DFT results

Pd₆Zn₇ in Immm, No. 71; r²SCAN; bulk modulus: 155 GPa
Ti₅W₃C₈ in R3̄m, No. 166; r²SCAN; bulk modulus: 313 GPa
InZrS3 in P-31m; r2SCAN+rVV10; bulk modulus: 24 GPa
orthorhombic PtGe; r²SCAN; bulk modulus: 160 GPa
Ni₉In₆Ga₂Sn in P6/mmm, No. 191; r²SCAN; bulk modulus: 123 GPa
ZnInNS in Pmn2₁, No. 31; r2SCAN+rVV10; bulk modulus: 108 GPa
Cs₆Ba₂Pd in P3̄m1, No. 164; r2SCAN+rVV10; bulk modulus: 4 GPa
TlCuO in C2/c, No. 15; r2SCAN+U; bulk modulus: 16 GPa
AgTe₂ in Pa3̄, No. 205; r2SCAN+rVV10; bulk modulus: 50 GPa
Ba₆IrAu in Fdd2, No. 43; r²SCAN; bulk modulus: 11 GPa
InAlO₃ in Pnma, No. 62; r²SCAN; bulk modulus: 164 GPa
PdGeS in P2₁3, No. 198; r2SCAN+rVV10; bulk modulus: 125 GPa